Simulation summary

At the PBEsol on rescaled r2SCAN geometries level, a free-standing 3.11 nm thick (110) film of CuAl2 (I4/mcm) (29 atomic layers, both faces Al-terminated and cut 1.35 Å above the next Al layer, with 4.9 O atoms/nm² adsorbed in an ordered layer on the top face) (remark: not checked against measurements) shows an E_ads per O atom (vs. ½ O₂, negative = exothermic, ZPE excluded) of -4.13 eV.
At the r2SCAN ΔSCF on r2SCAN+rVV10 geometries level, an N atom (bonded to 2 C and Si, and to Cu of the surface) of intact adsorbed SiMe2(NMe2)2 on bare Cu2O(111) (coverage 0.81 per nm²) (remark: its lab check passed, but had no case like this; another termination may be more stable; the surface is metastable, as it has a lower form) shows a binding energy E_b of the nitrogen 1s level with respect to the vacuum level of the surface without adsorbates (calibrated to one measured line) of 404.93 eV.
According to r2SCAN+rVV10, polar orthorhombic (Pca21) ZrO2 with Si on 3.12% of the cation sites and Ti on 3.12% of the cation sites (stress-free, one quasi-random Zr30SiTiO64 cell, single domain, axis 1 the long one and 3 along the polarization as counted from fluorite) (remark: not checked against measurements; the polar phase is strongly distorted; functionals disagree widely) has an e33 of -2.39 C m⁻².
At the DD-PBE0 on HSE06 geometries level, Co on Al's site in wurtzite AlN (P63mc) (charge +1, spin 5/2, about C3v symmetry, nucleus: N with 1 Co at 1.90 Å and 3 Al at 1.92 Å, 1.9 Å from the atom with the most spin, mean of 4 alike) shows an isotropic ¹⁴N hfcc of 5.89 MHz, an axial part b of the ¹⁴N hyperfine interaction (A∥ = a_iso + 2b) of 1.93 MHz, a quadrupolar coupling constant C_Q for nitrogen-14 of 1.21 MHz and a ∫(ρ↑ − ρ↓) dV over the atom's Voronoi cell of 0.374 electrons.
At the r2SCAN+rVV10 on rev-vdW-DF2 geometries level, an ordered monolayer of the carboxylic acid C11H5F17O2 (R-COOH → RCOO* + H*, R = 1H,1H,2H,2H-perfluorodecyl, H* on a surface anion) on bare GaN(10-10) (2.03 molecules per nm², 1 per cell) (remark: not checked against measurements) shows a grafting energy per molecule from the vapour onto the ungrafted surface (favourable when negative) of -4.56 eV.
At the PBEsol ΔSCF on r2SCAN+rVV10 geometries level, a C atom (in C4CrO4; bonded to O and Cr, and to 2 Rh of the surface) of reacted Cr(CO)6 (split into C4CrO4 (on Rh) and 2 × CO (on Rh)) on clean Rh(111) (surface coverage 1.01 nm⁻²) (remark: not checked against measurements; other products may be lower) shows a C 1s BE shift (adsorbate-free surface WF added, ref. C bound to O and Cr in Cr(CO)₆ gas) of -2.96 eV.
According to DFT-r2SCAN, an O atom (bonded to 2 Ga and 1 Zn; 2.73 Å from the defect) at an O vacancy holding one H (charge -1; as H on metal; the missing O was bonded to 2 Ga and 1 Zn; nearest metals Ga at 1.8 Å, Ga at 1.8 Å, Zn at 2.4 Å, Zn at 3.0 Å and Zn at 3.3 Å) in amorphous Ga-Zn oxide (Ga:Zn = 1:1) (remark: such values missed their lab check; a learned potential made the glass; metals trap two of the electrons) has a C_Q(¹⁷O) of 4.70 MHz and a quadrupole asymmetry parameter η of 0.59.
At the LAK + Landauer transport level, Ni solute at the Σ13(320)[001] symmetric tilt grain boundary of fcc Cu (Cu-site substitution, solute areal density 1.45 nm⁻²) (remark: the same calculation in r2SCAN missed its lab check on pure metals' clean boundaries; the solute hardly binds there; the solute's site lies off the boundary plane; may not be converged) shows a solute-induced increase in specific grain boundary resistance of 0.023 fΩ m², a specific resistance of 0.144 fΩ m², a mean reflection coefficient for electrons of 14.3 % and an areal Landauer conductance of 0.9959 ×10¹⁵ S/m².